Calculated properties

2H-MoS2 [P6_3/mmc], tungsten at an interstitial site
functional: HSE06
remark: a lower state may be missing; spin-orbit coupling matters here, and is left out; less sure for a partly filled d or f shell; a charge may not be stable; this method missed its lab check
transition level below conduction band (+2/+1): 0.57 eV
transition level below conduction band (+1/0): 0.37 eV
transition level below conduction band (0/-1): 0.16 eV